{"compound": "near-interface Si dangling bond with two O and one Si back-bonds at SiO2 on Si(110)", "system": "1.4 Å into the amorphous SiO2 from interface 1, total charge +1, reaction: Si-H + H on an anion → bare Si + H2", "method": "HISS", "remark": "one path at one site in one model; the same calculation in HSE06 missed its lab check", "initial-state energy relative to the isolated neutral dangling bond, gas-phase H2 and a hole at the Si valence-band maximum [eV]": -1.03, "energy of the transition state with respect to a lone neutral dangling bond, a free H2 molecule and a hole at the Si VBM [eV]": -0.47, "final-state energy EFS measured from the separated neutral dangling bond, gas-phase H2 and hole at the top of the Si valence band [eV]": -0.88}
{"compound": "InGaZnO4 (amorphous, low density, 4.75 g/cm³)", "system": "H atom (of a hydroxyl; nearest O at 0.969 and 2.69 Å; its O has Ga at 1.96 Å (which has 4 O), In at 2.23 Å (5 O), Zn at 2.25 Å (4 O)) at interstitial H (charge -1; as a hydroxyl; nearest metals Ga at 2.4 Å, Zn at 2.6 Å, In at 2.6 Å, Ga at 3.0 Å and Ga at 3.1 Å)", "method": "DFT (r2SCAN)", "remark": "such values missed their lab check, which had only other elements; a learned potential made the glass; metals trap two of the electrons, and in HSE06 such forms are almost never as stable as charge +1; includes a lasting rearrangement of the glass", "electric quadrupole coupling constant C_Q of the ²H nucleus [MHz]": 0.293, "EFG asymmetry parameter η": 0.07}
{"compound": "F-transfer step from adsorbed SiF3 to the Ir(111) surface, SiF3* → SiF2* + F*", "method": "rev-vdW-DF2", "Si-F bond length in the transition state (breaking bond) [angstrom]": 2.42, "transition-state imaginary-mode wavenumber with immobile slab atoms, sign dropped [cm^-1]": 192, "Q_ads^TS (Bader, net) [e]": -0.01, "zero-point vibrational energy correction to the forward reaction barrier [eV]": -0.05}
{"compound": "gaseous MoH2CpI", "method": "ωB97M-V//ωB97X-D3(BJ)", "triplet energy relative to the singlet state [kJ/mol]": 25.6}
{"compound": "NbP", "space_group": "I41md", "system": "freestanding 0.66 nm (112) film, 6 atomic planes, top and bottom surfaces differ, upper one terminated by Nb", "method": "DFT (r2SCAN)", "remark": "magnetic here, unlike the bulk, perhaps spuriously; functionals differ widely on its moments", "max. site magnetic moment [μ_B]": 0.83, "min. on-site moment μ_min (negative if antiparallel to μ_max) [μ_B]": -0.03, "summed site magnetic moments Σm_i per 12-atom cell [μ_B]": 2.82}
{"compound": "hydroxylated (001) face of monoclinic-phase HfO2 bearing 7.6 bridging OH groups per square nanometer", "system": "Mo atom (in ClMoO2; bonded to 2 O and Cl, and to 3 O of the surface) of the adsorbed product of the step O-H* + MoO2Cl2 → O-MoO2Cl* + HCl, adsorbed at a surface density of 0.95 × 10¹⁴ per cm²", "method": "r2SCAN on r2SCAN+rVV10 geometries", "remark": "the product may have lower forms; less sure, as electrons probably drifted into a level that the hole pulls down", "net Bader charge of the core-ionized molybdenum atom, core-hole charge included [e]": 2.37, "number of electrons gained by the adsorbate on core-hole formation from Bader analysis, which overestimates the charge transfer": 0.58}
{"compound": "zinc-blende SiGe", "space_group": "F-43m", "system": "vacancy of Ge next to a vacancy of Si, an ordered alloy, charge +1, spin 1/2, about Cs symmetry, nucleus: Si with 4 Ge at 2.39 to 2.43 Å, 3.92 Å from the atom with the most spin, mean of 2 alike", "method": "DD-PBE0 on HSE06 geometries", "∫(ρ↑ − ρ↓) dV over the atom's Voronoi cell [electrons]": 0.011}
{"compound": "the gas-phase dissociative ionization e⁻ + PH2(OiPr) → PH(OiPr) + H⁺ + 2 e⁻", "method": "CCSD(T)//ωB97X-D3(BJ)", "remark": "not checked against measurements", "thermochemical threshold Eth(0 K) [eV]": 16.87}
{"compound": "gaseous VOBr", "system": "name: bromooxovanadium", "method": "ωB97M-V without VV10//ωB97X-D3(BJ)", "remark": "not checked against measurements", "mean electronic polarisability at zero frequency [Å^3]": 8.10}
{"compound": "aqueous equilibrium [MoO3(OH)]⁻ + H3PO4 + H2O ⇌ [MoO2(HPO4)(OH)(H2O)2]⁻", "system": "ligand, in any protonation state: phosphate", "method": "PBE0-D3(BJ)/SMD//B3LYP-D4 with 12 explicit outer waters", "remark": "not checked against measurements, and ωB97M-V/SMD's mean absolute error on binding constants is 1.8 log units", "logarithmic equilibrium constant log K at 25 °C": -2.9}
{"compound": "alpha-quartz SiO2", "space_group": "P3221", "system": "C on Si's site next to interstitial Cu, charge 0, spin 1/2, about C2 symmetry, nucleus: O with 2 Si at 1.62 to 1.63 Å, 4.26 Å from the atom with the most spin, mean of 2 alike", "method": "hybrid DFT (HSE06)", "¹⁷O HFC principal value Aii (lowest in magnitude) [MHz]": -0.43, "intermediate-magnitude principal value of the ¹⁷O hyperfine tensor [MHz]": -0.49, "largest-magnitude principal value of the ¹⁷O hyperfine tensor [MHz]": -3.34, "core spin-polarisation contribution to A_iso(¹⁷O) [MHz]": 0.66}
{"compound": "GeH4 adsorbate on a fluorinated m-ZrO2(-111) slab, 18.0 F atoms/nm²", "system": "adsorbed as the whole molecule, 0.75 per square nanometre", "method": "r2SCAN+rVV10", "remark": "the surface is metastable, as it has a lower form", "q_ads (Bader, net) [e]": 0.08, "vacuum energy level shift on adsorption [eV]": -0.36}
{"compound": "calcium interstitial in amorphous Si4O5N2", "system": "charge q = +2, EF − E_VBM = Eg/2, mean of the per-cell minimum-energy sites", "method": "PBEsol on r2SCAN geometries", "remark": "not checked against measurements; a learned potential made the glass", "solution energy with respect to elemental bulk Ca [eV]": -1.58, "insertion energy relative to an isolated Ca atom [eV]": -3.69}
{"compound": "CH2CC* → CH2C* + C* on the Mo/N-terminated β-Mo2N(001) surface", "method": "harmonic transition-state theory on r2SCAN+rVV10//rev-vdW-DF2", "remark": "the same calculation in rev-vdW-DF2 missed its lab check on barriers; the program warned about an electronic state", "log10(k1/s⁻¹), forward step, T = 200 °C": -5.1, "log10(k1/s⁻¹), forward step, T = 300 °C": -1.7, "log10(k1/s⁻¹), forward step, T = 400 °C": 0.7}
{"compound": "bare Mo(110)", "system": "dicarbonyl(methylcyclopentadienyl)(nitrosyl)molybdenum adsorbed on a full inhibitor layer of acetic acid (bound by AcOH → C2H3O* + O* + ½ H2; 3.9 per nm²), 1.54 nm² cell, gas at 10 Pa", "method": "transition-state theory on r2SCAN+rVV10", "remark": "not checked against measurements; with estimated vibrations", "log10(θ) at adsorption-desorption equilibrium for the intact molecule, 250 °C, reactions ignored": -7.2}
{"compound": "gas-phase dissociation MoO2Cl(NEt2) → MoO2Cl + NEt2", "method": "PBE0-D3(BJ)//ωB97X-D3(BJ)", "remark": "not checked against measurements", "BDE at 0 K [eV]": 3.62}
{"compound": "bare (111) face of copper", "system": "(cyclopentadienyl)tris(dimethylamido)hafnium adsorbed, A = 0.88 nm² per cell", "method": "r2SCAN+rVV10", "remark": "crowded by its periodic images", "minimum N(molecule)–Cu(surface) distance [angstrom]": 2.24, "minimum Hf(molecule)–Cu(surface) distance [angstrom]": 3.09, "maximum Hf-N bond elongation upon adsorption [%]": 4, "net Bader charge on the adsorbed molecule [e]": 0.00}
{"compound": "Si(100)-2×1 with both atoms of every dimer capped by a single H", "system": "reaction Si-H* + ZrCl4 → Si-ZrCl3* + HCl (ligand exchange on a hydrogen-ended surface), A = 1.18 nm² per surface cell", "method": "r2SCAN+rVV10", "remark": "not checked against measurements", "ΔE‡ (from the adsorbed state) [eV]": 1.64, "TS energy vs. separated reactants [eV]": 1.17, "energy barrier of the reverse surface reaction, from adsorbed products [eV]": 0.20, "overall reaction barrier, maximum energy rise from any state to a subsequent state, including product desorption [eV]": 1.86}
{"compound": "amorphous In-Ga-Zn oxide (In:Ga:Zn = 1:3:2)", "system": "Zn atom (bonded to 4 O at 1.96 to 2.04 Å), defect-free, quenched sample 7", "method": "r2SCAN with semicore states", "remark": "such values missed their lab check; a learned potential made the glass", "nuclear quadrupole coupling constant C_Q of ⁶⁷Zn [MHz]": 32.6}
{"compound": "a-Si3N4 surface at coverages of 4.3 nm⁻² for NH2 and 4.3 nm⁻² for NH", "system": "etch step (*N)3Si(NH2) + H2O(g) → (*N)2Si(NH2)(OH) + *NH (H2O breaking the Si-N back bond), scission of the 1.77 Å bond at the Si with starting Si-N bonds of 1.72, 1.75, 1.77 and 1.77 Å, in-plane cell area 1.16 nm²", "method": "HSE06-D3(BJ)//r2SCAN+rVV10", "remark": "not checked against measurements; its edge-sharing tetrahedra may be unusually reactive; one patch of a glass that a learned potential made; one site of one small amorphous model; the surface is metastable, as it has a lower form", "ΔE (separated reactants → product) [eV]": 0.95}
{"compound": "the reaction Si(CH3)2(OH)* → Si(CH3)(OH)* + CH3* on Ru(0001)", "method": "rev-vdW-DF2", "C-Si bond length in the transition state (breaking bond) [angstrom]": 2.23, "transition-state imaginary-mode wavenumber with immobile slab atoms, sign dropped [cm^-1]": 166, "Q_ads^TS (Bader, net) [e]": 0.17, "zero-point vibrational energy correction to the forward reaction barrier [eV]": -0.02}
{"compound": "neutral Ag atom interacting with a neutral Sb atom in vacuum", "system": "lowest electronic state found, unrestricted calculation", "method": "scalar-relativistic r2SCAN", "total spin squared ⟨S²⟩ at an interatomic distance of 0.8 Å": 0.00, "total spin squared ⟨S²⟩ at an interatomic distance of 0.9 Å": 0.00, "total spin squared ⟨S²⟩ at an interatomic distance of 1 Å": 0.00, "total spin squared ⟨S²⟩ at an interatomic distance of 1.1 Å": 0.00, "total spin squared ⟨S²⟩ at an interatomic distance of 1.2 Å": 2.01, "total spin squared ⟨S²⟩ at an interatomic distance of 1.3 Å": 2.01}
{"compound": "gas-phase dissociation V(OiPr) → V + OiPr", "method": "ωB97M-V//ωB97X-D3(BJ)", "remark": "not checked against measurements; a ground state's spin is unsure", "BDE at 0 K [eV]": 3.78}
{"compound": "the reactant complex of the gas-phase protolysis MoOCl4 + H2O2 → MoO(OOH)Cl3 + HCl", "system": "singlet", "method": "r2SCAN-D4//ωB97X-D3(BJ)", "remark": "not checked against measurements", "enthalpy at 298 K with respect to the infinitely separated reactants [kJ/mol]": -53.5}